First-principles data

compound & system & functional & remark & result \\
\hline
Mg on Hf's site in a stack of amorphous HfO2 and amorphous SiO2 between TiN(001) electrodes with 1.7 more O per nm² & 2.5 Å from the electrode's outer plane at interface 1 (with the amorphous HfO2), at a site bonded to 1 N + 6 O, 8.6×10¹³ per cm² & r2SCAN & one site in one model; not checked against measurements & formation energy at the electrode's Fermi level (against hcp Mg and hcp Hf) 1.15 eV \\
amorphous ternary oxide containing gallium and zinc in a mole ratio of 1 to 2 & O atom (neighbours Zn at 1.91 Å (which has 4 O), Zn at 1.96 Å (5 O), Zn at 1.99 Å (5 O), Zn at 2.00 Å (5 O)), defect-free, quenched sample 3, 1 eV broadening, energy scale calibrated to ZnO's measured peak & LAK with a full core hole on r2SCAN geometries & such values missed their lab check; a learned potential made the glass & onset of the O K-edge absorption (where the cross-section reaches 0.25 Mb) 532.16 eV; centroid of the O K-edge absorption (over 528 to 548 eV) 538.91 eV; peak energy of the O K-edge absorption (1st of 3 peaks) 535.0 eV; peak energy of the O K-edge absorption (2nd of 3 peaks) 544.3 eV; peak energy of the O K-edge absorption (3rd of 3 peaks) 546.7 eV \\